Computed values

With transition-state theory with Eckart tunneling on r2SCAN-D4//ωB97X-D3(BJ), we obtain for the reaction of Pt(OH)F5 with H2O to form Pt(OH)2F4 and HF in the gas phase (remark: the same calculation in ωB97M-V missed its lab check on rates; strong spin-orbit coupling is left out) a log₁₀ of the rate coefficient in cm³ molecule⁻¹ s⁻¹ at 100 °C in the high-pressure limit of -25.3, a log₁₀ of the rate coefficient in cm³ molecule⁻¹ s⁻¹ at 200 °C in the high-pressure limit of -22.5, a log₁₀ of the rate coefficient in cm³ molecule⁻¹ s⁻¹ at 300 °C in the high-pressure limit of -20.8 and a log₁₀ of the rate coefficient in cm³ molecule⁻¹ s⁻¹ at 400 °C in the high-pressure limit of -19.5.
With transition-state theory with Eckart tunneling on r2SCAN-D4//ωB97X-D3(BJ), we obtain for the gas-phase protolysis MoF5 + CH3OH → Mo(CH3O)F4 + HF (remark: the same calculation in ωB97M-V missed its lab check on rates; overstated, as the saddle lies below the reactants) a log₁₀ of the rate coefficient in cm³ molecule⁻¹ s⁻¹ at 100 °C in the high-pressure limit of -10.4, a log₁₀ of the rate coefficient in cm³ molecule⁻¹ s⁻¹ at 200 °C in the high-pressure limit of -11.2, a log₁₀ of the rate coefficient in cm³ molecule⁻¹ s⁻¹ at 300 °C in the high-pressure limit of -11.8 and a log₁₀ of the rate coefficient in cm³ molecule⁻¹ s⁻¹ at 400 °C in the high-pressure limit of -12.1.
Calculations on the abstraction Si(CH3)4(g) + H(g) → Si(CH2)(CH3)3(g) + H2(g) with transition-state theory with Eckart tunneling on r2SCAN-D4//ωB97X-D3(BJ) yield a log₁₀ of the rate coefficient in cm³ molecule⁻¹ s⁻¹ at 100 °C in the high-pressure limit of -11.0, a log₁₀ of the rate coefficient in cm³ molecule⁻¹ s⁻¹ at 200 °C in the high-pressure limit of -10.7, a log₁₀ of the rate coefficient in cm³ molecule⁻¹ s⁻¹ at 300 °C in the high-pressure limit of -10.6 and a log₁₀ of the rate coefficient in cm³ molecule⁻¹ s⁻¹ at 400 °C in the high-pressure limit of -10.4.
Calculations on the vapor-phase protonolysis of Nb(N(CH3)2)5 with CH3OH, yielding Nb(N(CH3)2)4(CH3O) + HN(CH3)2 with transition-state theory with Eckart tunneling on r2SCAN-D4//ωB97X-D3(BJ) (remark: the same calculation in ωB97M-V missed its lab check on rates; overstated, as the saddle lies below the reactants) yield a log₁₀ of the rate coefficient in cm³ molecule⁻¹ s⁻¹ at 100 °C in the high-pressure limit of -13.9, a log₁₀ of the rate coefficient in cm³ molecule⁻¹ s⁻¹ at 200 °C in the high-pressure limit of -14.2, a log₁₀ of the rate coefficient in cm³ molecule⁻¹ s⁻¹ at 300 °C in the high-pressure limit of -14.4 and a log₁₀ of the rate coefficient in cm³ molecule⁻¹ s⁻¹ at 400 °C in the high-pressure limit of -14.5.
Calculations on the gas-phase silylation Pt(MeCp)(CH3)3 + Si2Cl6 → Pt(SiCl3)(MeCp)(CH3)2 + SiCl3CH3 with transition-state theory with Eckart tunneling on PW6B95-D3(BJ)//ωB97X-D3(BJ) (remark: not checked against measurements; part of the path wasn't followed, so the barrier may be higher; a far lower saddle may exist) yield a log₁₀ of the rate coefficient in cm³ molecule⁻¹ s⁻¹ at 100 °C in the high-pressure limit of -43.5, a log₁₀ of the rate coefficient in cm³ molecule⁻¹ s⁻¹ at 200 °C in the high-pressure limit of -37.9, a log₁₀ of the rate coefficient in cm³ molecule⁻¹ s⁻¹ at 300 °C in the high-pressure limit of -34.2 and a log₁₀ of the rate coefficient in cm³ molecule⁻¹ s⁻¹ at 400 °C in the high-pressure limit of -31.5.
Calculations on the gas-phase reaction of the precursor Rh(C2H4)2(acac) with the co-reactant Si2H6, giving Rh(C2H4)2(SiH3)2(acac) by oxidative addition (acac: acetylacetonate) with transition-state theory with Eckart tunneling on PBE0-D3(BJ)//ωB97X-D3(BJ) (remark: the same calculation in ωB97M-V missed its lab check on rates; may be far slower at low pressure) yield a log₁₀ of the rate coefficient in cm³ molecule⁻¹ s⁻¹ at 100 °C in the high-pressure limit of -22.6, a log₁₀ of the rate coefficient in cm³ molecule⁻¹ s⁻¹ at 200 °C in the high-pressure limit of -21.0, a log₁₀ of the rate coefficient in cm³ molecule⁻¹ s⁻¹ at 300 °C in the high-pressure limit of -19.9 and a log₁₀ of the rate coefficient in cm³ molecule⁻¹ s⁻¹ at 400 °C in the high-pressure limit of -19.1.
Calculations on the vapor-phase conversion of HfCl4 and SiF4 into HfCl3F and SiClF3 by exchange of ligands with transition-state theory with Eckart tunneling on PW6B95-D3(BJ)//ωB97X-D3(BJ) (remark: not checked against measurements; part of the path wasn't followed, so the barrier may be higher) yield a log₁₀ of the rate coefficient in cm³ molecule⁻¹ s⁻¹ at 100 °C in the high-pressure limit of -23.0, a log₁₀ of the rate coefficient in cm³ molecule⁻¹ s⁻¹ at 200 °C in the high-pressure limit of -21.1, a log₁₀ of the rate coefficient in cm³ molecule⁻¹ s⁻¹ at 300 °C in the high-pressure limit of -19.8 and a log₁₀ of the rate coefficient in cm³ molecule⁻¹ s⁻¹ at 400 °C in the high-pressure limit of -18.9.
With transition-state theory with Eckart tunneling on r2SCAN-D4//ωB97X-D3(BJ), we obtain for the reaction of GeCl4 with HBr to form GeBrCl3 and HCl in the gas phase (remark: the same calculation in ωB97M-V missed its lab check on rates) a log₁₀ of the rate coefficient in cm³ molecule⁻¹ s⁻¹ at 100 °C in the high-pressure limit of -28.9, a log₁₀ of the rate coefficient in cm³ molecule⁻¹ s⁻¹ at 200 °C in the high-pressure limit of -25.5, a log₁₀ of the rate coefficient in cm³ molecule⁻¹ s⁻¹ at 300 °C in the high-pressure limit of -23.2 and a log₁₀ of the rate coefficient in cm³ molecule⁻¹ s⁻¹ at 400 °C in the high-pressure limit of -21.6.
Calculations on the gas-phase abstraction Nb(CH3)3Cl2 + H → Nb(CH2)(CH3)2Cl2 + H2 with transition-state theory with Eckart tunneling on CCSD(T)//ωB97X-D3(BJ) (remark: not checked against measurements; its basis overbinds saddles with such heavy atoms, so the barrier is probably too low) yield a log₁₀ of the rate coefficient in cm³ molecule⁻¹ s⁻¹ at 100 °C in the high-pressure limit of -14.0, a log₁₀ of the rate coefficient in cm³ molecule⁻¹ s⁻¹ at 200 °C in the high-pressure limit of -13.3, a log₁₀ of the rate coefficient in cm³ molecule⁻¹ s⁻¹ at 300 °C in the high-pressure limit of -12.7 and a log₁₀ of the rate coefficient in cm³ molecule⁻¹ s⁻¹ at 400 °C in the high-pressure limit of -12.3.
With transition-state theory with Eckart tunneling on r2SCAN-D4//ωB97X-D3(BJ), we obtain for the reaction of Si(CH3)2(OH)2 with H2O to form Si(CH3)(OH)3 and CH4 in the gas phase (remark: the same calculation in ωB97M-V missed its lab check on rates) a log₁₀ of the rate coefficient in cm³ molecule⁻¹ s⁻¹ at 100 °C in the high-pressure limit of -35.3, a log₁₀ of the rate coefficient in cm³ molecule⁻¹ s⁻¹ at 200 °C in the high-pressure limit of -31.0, a log₁₀ of the rate coefficient in cm³ molecule⁻¹ s⁻¹ at 300 °C in the high-pressure limit of -28.2 and a log₁₀ of the rate coefficient in cm³ molecule⁻¹ s⁻¹ at 400 °C in the high-pressure limit of -26.1.
With transition-state theory with Eckart tunneling on PW6B95-D3(BJ)//ωB97X-D3(BJ), we obtain for the vapor-phase conversion of TiH3Cl and SiH4 into TiH4 and SiH3Cl by exchange of ligands (remark: not checked against measurements) a log₁₀ of the rate coefficient in cm³ molecule⁻¹ s⁻¹ at 100 °C in the high-pressure limit of -27.7, a log₁₀ of the rate coefficient in cm³ molecule⁻¹ s⁻¹ at 200 °C in the high-pressure limit of -23.8, a log₁₀ of the rate coefficient in cm³ molecule⁻¹ s⁻¹ at 300 °C in the high-pressure limit of -21.3 and a log₁₀ of the rate coefficient in cm³ molecule⁻¹ s⁻¹ at 400 °C in the high-pressure limit of -19.8.
With transition-state theory with Eckart tunneling on r2SCAN-D4//ωB97X-D3(BJ), we obtain for the gas-phase reaction Mo(MeCp)(CO)(NO) + Si(CH3)(OSiH3)3 → Mo(Si(OSiH3)3)(MeCp)(CH3)(CO)(NO) (second reactant: a molecular model of a methyl; surface modeled: a low-k organosilicate) (remark: not checked against measurements; part of the path wasn't followed, so the barrier may be higher; overstated, as the saddle lies below the reactants; the pair may be trapped as a complex) a log₁₀ of the rate coefficient in cm³ molecule⁻¹ s⁻¹ at 100 °C in the high-pressure limit of -16.5, a log₁₀ of the rate coefficient in cm³ molecule⁻¹ s⁻¹ at 200 °C in the high-pressure limit of -16.6, a log₁₀ of the rate coefficient in cm³ molecule⁻¹ s⁻¹ at 300 °C in the high-pressure limit of -16.7 and a log₁₀ of the rate coefficient in cm³ molecule⁻¹ s⁻¹ at 400 °C in the high-pressure limit of -16.7.
With transition-state theory with Eckart tunneling on PBE0-D3(BJ)//ωB97X-D3(BJ), we obtain for the gas-phase ligand exchange Ti(CH3)2Cp2 + AlCl3 → Ti(CH3)Cp2Cl + Al(CH3)Cl2 (remark: not checked against measurements; overstated, as the saddle lies below the reactants) a log₁₀ of the rate coefficient in cm³ molecule⁻¹ s⁻¹ at 100 °C in the high-pressure limit of -9.6, a log₁₀ of the rate coefficient in cm³ molecule⁻¹ s⁻¹ at 200 °C in the high-pressure limit of -9.6, a log₁₀ of the rate coefficient in cm³ molecule⁻¹ s⁻¹ at 300 °C in the high-pressure limit of -10.2 and a log₁₀ of the rate coefficient in cm³ molecule⁻¹ s⁻¹ at 400 °C in the high-pressure limit of -11.0.
Calculations on the gas-phase protolysis Pt(MeCp)(CH3)2Cl + HCl → Pt(MeCp)(CH3)Cl2 + CH4 with transition-state theory with Eckart tunneling on ωB97M-V//ωB97X-D3(BJ) (remark: this method missed its lab check on rates) yield a log₁₀ of the rate coefficient in cm³ molecule⁻¹ s⁻¹ at 100 °C in the high-pressure limit of -31.8, a log₁₀ of the rate coefficient in cm³ molecule⁻¹ s⁻¹ at 200 °C in the high-pressure limit of -28.0, a log₁₀ of the rate coefficient in cm³ molecule⁻¹ s⁻¹ at 300 °C in the high-pressure limit of -25.5 and a log₁₀ of the rate coefficient in cm³ molecule⁻¹ s⁻¹ at 400 °C in the high-pressure limit of -23.7.
With transition-state theory with Eckart tunneling on PBE0-D3(BJ)//ωB97X-D3(BJ), we obtain for the gas-phase protolysis Pt(CH3)2CpCl + HCl → Pt(CH3)CpCl2 + CH4 (remark: the same calculation in ωB97M-V missed its lab check on rates) a log₁₀ of the rate coefficient in cm³ molecule⁻¹ s⁻¹ at 100 °C in the high-pressure limit of -31.6, a log₁₀ of the rate coefficient in cm³ molecule⁻¹ s⁻¹ at 200 °C in the high-pressure limit of -27.6, a log₁₀ of the rate coefficient in cm³ molecule⁻¹ s⁻¹ at 300 °C in the high-pressure limit of -25.0 and a log₁₀ of the rate coefficient in cm³ molecule⁻¹ s⁻¹ at 400 °C in the high-pressure limit of -23.2.
With transition-state theory with Eckart tunneling on PBE0-D3(BJ)//ωB97X-D3(BJ), we obtain for the vapor-phase conversion of TiBr4 and In(CH3)3 into Ti(CH3)Br3 and In(CH3)2Br by exchange of ligands (remark: not checked against measurements; part of the path wasn't followed, so the barrier may be higher) a log₁₀ of the rate coefficient in cm³ molecule⁻¹ s⁻¹ at 100 °C in the high-pressure limit of -16.5, a log₁₀ of the rate coefficient in cm³ molecule⁻¹ s⁻¹ at 200 °C in the high-pressure limit of -16.3, a log₁₀ of the rate coefficient in cm³ molecule⁻¹ s⁻¹ at 300 °C in the high-pressure limit of -16.1 and a log₁₀ of the rate coefficient in cm³ molecule⁻¹ s⁻¹ at 400 °C in the high-pressure limit of -15.9.
With transition-state theory with Eckart tunneling on ωB97M-V//ωB97X-D3(BJ), we obtain for the gas-phase ligand exchange SiH(CH3)3 + Si(CH3)3(N(CH3)2) → SiH(CH3)2(N(CH3)2) + Si(CH3)4 (remark: not checked against measurements) a log₁₀ of the rate coefficient in cm³ molecule⁻¹ s⁻¹ at 100 °C in the high-pressure limit of -49.3, a log₁₀ of the rate coefficient in cm³ molecule⁻¹ s⁻¹ at 200 °C in the high-pressure limit of -42.5, a log₁₀ of the rate coefficient in cm³ molecule⁻¹ s⁻¹ at 300 °C in the high-pressure limit of -38.1 and a log₁₀ of the rate coefficient in cm³ molecule⁻¹ s⁻¹ at 400 °C in the high-pressure limit of -35.0.
With transition-state theory with Eckart tunneling on PBE0-D3(BJ)//ωB97X-D3(BJ), we obtain for the gas-phase abstraction Mo(PhEt)2 + CH3 → Mo(cyclo[C(CH2CH2)CHCHCHCHCH])(PhEt) + CH4 (PhEt: ethylbenzene) (remark: not checked against measurements) a log₁₀ of the rate coefficient in cm³ molecule⁻¹ s⁻¹ at 100 °C in the high-pressure limit of -17.1, a log₁₀ of the rate coefficient in cm³ molecule⁻¹ s⁻¹ at 200 °C in the high-pressure limit of -16.3, a log₁₀ of the rate coefficient in cm³ molecule⁻¹ s⁻¹ at 300 °C in the high-pressure limit of -15.7 and a log₁₀ of the rate coefficient in cm³ molecule⁻¹ s⁻¹ at 400 °C in the high-pressure limit of -15.2.
Calculations on the vapor-phase reaction CpMo(CO)2(allyl) + AlH(CH3)2 ⟶ CpMo(CO)2H + Al(CH2CHCH2)(CH3)2 with transition-state theory with Eckart tunneling on r2SCAN-D4//ωB97X-D3(BJ) (remark: not checked against measurements) yield a log₁₀ of the rate coefficient in cm³ molecule⁻¹ s⁻¹ at 100 °C in the high-pressure limit of -26.0, a log₁₀ of the rate coefficient in cm³ molecule⁻¹ s⁻¹ at 200 °C in the high-pressure limit of -22.7, a log₁₀ of the rate coefficient in cm³ molecule⁻¹ s⁻¹ at 300 °C in the high-pressure limit of -21.3 and a log₁₀ of the rate coefficient in cm³ molecule⁻¹ s⁻¹ at 400 °C in the high-pressure limit of -20.4.
Calculations on the protolysis of CpIn by HCl in the gas phase, giving InCl and cyclopentadiene with transition-state theory with Eckart tunneling on ωB97M-V//ωB97X-D3(BJ) (remark: this method missed its lab check on rates) yield a log₁₀ of the rate coefficient in cm³ molecule⁻¹ s⁻¹ at 100 °C in the high-pressure limit of -18.9, a log₁₀ of the rate coefficient in cm³ molecule⁻¹ s⁻¹ at 200 °C in the high-pressure limit of -17.6, a log₁₀ of the rate coefficient in cm³ molecule⁻¹ s⁻¹ at 300 °C in the high-pressure limit of -16.7 and a log₁₀ of the rate coefficient in cm³ molecule⁻¹ s⁻¹ at 400 °C in the high-pressure limit of -16.1.
Calculations on the gas-phase protolysis MoHCp2(OH) + H2O → MoCp2(OH)2 + H2 with transition-state theory with Eckart tunneling on PW6B95-D3(BJ)//ωB97X-D3(BJ) (remark: the same calculation in ωB97M-V missed its lab check on rates) yield a log₁₀ of the rate coefficient in cm³ molecule⁻¹ s⁻¹ at 100 °C in the high-pressure limit of -40.7, a log₁₀ of the rate coefficient in cm³ molecule⁻¹ s⁻¹ at 200 °C in the high-pressure limit of -35.0, a log₁₀ of the rate coefficient in cm³ molecule⁻¹ s⁻¹ at 300 °C in the high-pressure limit of -31.1 and a log₁₀ of the rate coefficient in cm³ molecule⁻¹ s⁻¹ at 400 °C in the high-pressure limit of -28.4.
Calculations on the gas-phase reaction MoOCl4 + CH3C(O)OH → MoO(CH3C(O)O)Cl3 + HCl with transition-state theory with Eckart tunneling on CCSD(T)//ωB97X-D3(BJ) (remark: the same calculation in ωB97M-V missed its lab check on rates; overstated, as the saddle lies below the reactants; its basis overbinds saddles with such heavy atoms, so the barrier is probably too low) yield a log₁₀ of the rate coefficient in cm³ molecule⁻¹ s⁻¹ at 100 °C in the high-pressure limit of -13.2, a log₁₀ of the rate coefficient in cm³ molecule⁻¹ s⁻¹ at 200 °C in the high-pressure limit of -13.5, a log₁₀ of the rate coefficient in cm³ molecule⁻¹ s⁻¹ at 300 °C in the high-pressure limit of -13.6 and a log₁₀ of the rate coefficient in cm³ molecule⁻¹ s⁻¹ at 400 °C in the high-pressure limit of -13.7.
Calculations on the reaction of Sn(CH3)2(NH2)2 with NH3 to form Sn(CH3)(NH2)3 and CH4 in the gas phase with transition-state theory with Eckart tunneling on CCSD(T)//ωB97X-D3(BJ) (remark: the same calculation in ωB97M-V missed its lab check on rates; its basis overbinds saddles with such heavy atoms, so the barrier is probably too low) yield a log₁₀ of the rate coefficient in cm³ molecule⁻¹ s⁻¹ at 100 °C in the high-pressure limit of -35.6, a log₁₀ of the rate coefficient in cm³ molecule⁻¹ s⁻¹ at 200 °C in the high-pressure limit of -31.1, a log₁₀ of the rate coefficient in cm³ molecule⁻¹ s⁻¹ at 300 °C in the high-pressure limit of -28.0 and a log₁₀ of the rate coefficient in cm³ molecule⁻¹ s⁻¹ at 400 °C in the high-pressure limit of -25.7.
Calculations on the abstraction reaction WOF4 + GeH3 → WOF3 + GeH3F in the gas phase with transition-state theory with Eckart tunneling on PW6B95-D3(BJ)//ωB97X-D3(BJ) (remark: not checked against measurements; strong spin-orbit coupling is left out) yield a log₁₀ of the rate coefficient in cm³ molecule⁻¹ s⁻¹ at 100 °C in the high-pressure limit of -13.3, a log₁₀ of the rate coefficient in cm³ molecule⁻¹ s⁻¹ at 200 °C in the high-pressure limit of -13.2, a log₁₀ of the rate coefficient in cm³ molecule⁻¹ s⁻¹ at 300 °C in the high-pressure limit of -13.1 and a log₁₀ of the rate coefficient in cm³ molecule⁻¹ s⁻¹ at 400 °C in the high-pressure limit of -13.0.
Calculations on the vapor-phase conversion of WH(O)Cl3 and SiH4 into WH2(O)Cl2 and SiH3Cl by exchange of ligands with transition-state theory with Eckart tunneling on PW6B95-D3(BJ)//ωB97X-D3(BJ) (ωB97X-V for some structures) (remark: not checked against measurements; part of the path wasn't followed, so the barrier may be higher) yield a log₁₀ of the rate coefficient in cm³ molecule⁻¹ s⁻¹ at 100 °C in the high-pressure limit of -23.1, a log₁₀ of the rate coefficient in cm³ molecule⁻¹ s⁻¹ at 200 °C in the high-pressure limit of -21.1, a log₁₀ of the rate coefficient in cm³ molecule⁻¹ s⁻¹ at 300 °C in the high-pressure limit of -19.8 and a log₁₀ of the rate coefficient in cm³ molecule⁻¹ s⁻¹ at 400 °C in the high-pressure limit of -18.8.
With transition-state theory with Eckart tunneling on PBE0-D3(BJ)//ωB97X-D3(BJ), we obtain for the vapor-phase conversion of Mo(CH2CHCH2)4 and Al(CH3)3 into Mo(CH2CHCH2)3(CH3) and Al(CH2CHCH2)(CH3)2 by exchange of ligands (remark: not checked against measurements; part of the path wasn't followed, so the barrier may be higher) a log₁₀ of the rate coefficient in cm³ molecule⁻¹ s⁻¹ at 100 °C in the high-pressure limit of -25.2, a log₁₀ of the rate coefficient in cm³ molecule⁻¹ s⁻¹ at 200 °C in the high-pressure limit of -22.9, a log₁₀ of the rate coefficient in cm³ molecule⁻¹ s⁻¹ at 300 °C in the high-pressure limit of -21.4 and a log₁₀ of the rate coefficient in cm³ molecule⁻¹ s⁻¹ at 400 °C in the high-pressure limit of -20.3.
Calculations on the gas-phase ligand exchange NbCl5 + GeH4 → NbHCl4 + GeH3Cl with transition-state theory with Eckart tunneling on PBE0-D3(BJ)//ωB97X-D3(BJ) (remark: not checked against measurements) yield a log₁₀ of the rate coefficient in cm³ molecule⁻¹ s⁻¹ at 100 °C in the high-pressure limit of -24.8, a log₁₀ of the rate coefficient in cm³ molecule⁻¹ s⁻¹ at 200 °C in the high-pressure limit of -22.3, a log₁₀ of the rate coefficient in cm³ molecule⁻¹ s⁻¹ at 300 °C in the high-pressure limit of -20.6 and a log₁₀ of the rate coefficient in cm³ molecule⁻¹ s⁻¹ at 400 °C in the high-pressure limit of -19.4.